First-principles data

| Formula | Theory | Remark | Distance from the Nb atom to its nearest neighbour, Te (charge -1) [Å] | Bader charge of the Nb atom (charge -1) [e] | Distance from the Nb atom to its nearest neighbour, Te (charge -2) [Å] | Bader charge of the Nb atom (charge -2) [e] |
|---|---|---|---|---|---|---|
| Nb_Mo with an adjacent Te vacancy in freestanding single-layer 2H-MoTe2 | HSE | such sites, shapes and spins missed their lab check | 2.73 | 1.12 | 2.73 | 1.10 |